First-principles data

BaSrSnS4 (I4mm); SevenNet-l3i5 (machine-learned potential) (remark: without LO-TO splitting); ω_max(Γ) 317 cm^-1
Sc2AuIn (P4/mmm); PBEsol (remark: without LO-TO splitting); ω_max(Γ) 227 cm^-1
PdNiCuSn (Pmmm), shear strain of +2.4% between the [001] and [010] directions; r2SCAN (remark: without LO-TO splitting); ω_max(Γ) 226 cm^-1
Sr2Pd3CuBi4 (P-4m2); SevenNet-0 (machine-learned potential) (remark: without LO-TO splitting); ω_max(Γ) 149 cm^-1
IrCu3 (C2/m); SevenNet-0 (machine-learned potential) (remark: without LO-TO splitting); ω_max(Γ) 237 cm^-1
SnWS4 (R3m); r2SCAN+rVV10 (remark: without LO-TO splitting); ω_max(Γ) 412 cm^-1
IrNi4Ag (P3m1); MACE-MPA-0 (machine-learned potential) (remark: without LO-TO splitting); ω_max(Γ) 260 cm^-1
NpN (P63mc); LDA (remark: without LO-TO splitting); ω_max(Γ) 381 cm^-1
KrF3 (P21/c); rVV10 (remark: without LO-TO splitting); ω_max(Γ) 549 cm^-1
Au3Ni4 (C2/m); PET-OMat-S (machine-learned potential) (remark: without LO-TO splitting); ω_max(Γ) 219 cm^-1
Cu3VS3Te (R3m); SevenNet-l3i5 (machine-learned potential) (remark: without LO-TO splitting); ω_max(Γ) 417 cm^-1
SrAl2P2 (P63/mmc); LDA (remark: without LO-TO splitting); ω_max(Γ) 442 cm^-1
NaKMg2BiSb (Aem2); PET-MAD-S 1.6 (machine-learned potential) (remark: without LO-TO splitting); ω_max(Γ) 283 cm^-1
Ti6W5Rh (Immm); SevenNet-l3i5 (machine-learned potential) (remark: without LO-TO splitting); ω_max(Γ) 238 cm^-1
ordered Na0.5Li0.5NbTe2 (P-3m1); PET-OMat-S (machine-learned potential) (remark: without LO-TO splitting); ω_max(Γ) 263 cm^-1
CdLa2MnO6 (R-3); r2SCAN+rVV10 (remark: without LO-TO splitting); ω_max(Γ) 686 cm^-1
tin disulfide, two-dimensional structure; rev-vdW-DF2 (remark: without LO-TO splitting); ω_max(Γ) 358 cm^-1
zinc chloride, two-dimensional structure, biaxially strained in plane by -0.75%; PET-OMAD-S (machine-learned potential) (remark: without LO-TO splitting); ω_max(Γ) 272 cm^-1
PtZn7 (Fm-3m); SevenNet-0 (machine-learned potential) (remark: without LO-TO splitting); ω_max(Γ) 183 cm^-1
Ni2GeSi (P4/nmm); PBEsol (remark: without LO-TO splitting); ω_max(Γ) 422 cm^-1
silver copper sulfide (Cmcm), (001) in-plane biaxial strain of -1%; PBEsol (remark: without LO-TO splitting); ω_max(Γ) 317 cm^-1
AgBC4P4 (P-43m); PBEsol (remark: without LO-TO splitting); ω_max(Γ) 1479 cm^-1
UWN4 (P4/mmm), (001) in-plane biaxial strain of +1.5%; r2SCAN (remark: without LO-TO splitting); ω_max(Γ) 738 cm^-1
Co2NiO3 (P-3m1); SevenNet-l3i5 (machine-learned potential) (remark: not the ground state; doubtful: it relaxed to a cell whose proportions differ from the given one's by over 8%; without LO-TO splitting); ω_max(Γ) 399 cm^-1
Pb6CdSTe6 (R3m); PET-MAD-S 1.6 (machine-learned potential) (remark: without LO-TO splitting); ω_max(Γ) 195 cm^-1
TiV2C2 (Immm); MACE-MPA-0 (machine-learned potential) (remark: without LO-TO splitting); ω_max(Γ) 655 cm^-1
CaHg3STe3 (Amm2); N12 (remark: without LO-TO splitting); ω_max(Γ) 219 cm^-1
ordered In0.5Al0.5Sb (R3m), (0001) in-plane biaxial strain of +1%; PBEsol (remark: without LO-TO splitting); ω_max(Γ) 305 cm^-1
Mg3Cd2ZnSe6 (P-4m2); PET-MAD-S 1.6 (machine-learned potential) (remark: without LO-TO splitting); ω_max(Γ) 332 cm^-1
AgCu2AsSe4 (P-42m); MACE-MPA-0 (machine-learned potential) (remark: without LO-TO splitting); ω_max(Γ) 207 cm^-1
C18H18Br2N2O2 (P-1); HSE06+D3(BJ) (remark: without LO-TO splitting); ω_max(Γ) 3479 cm^-1
TiFe2Al (P4/mmm); EAM (force field) (remark: without LO-TO splitting); ω_max(Γ) 264 cm^-1